Computed values

2H delafossite copper aluminum oxide, biaxial ε$_∥$ = +1.6%, (10$\bar{1}$0) plane
functional: GGA-PBEsol
lowest optical phonon at the zone centre (negative if imaginary): 81.79 cm⁻¹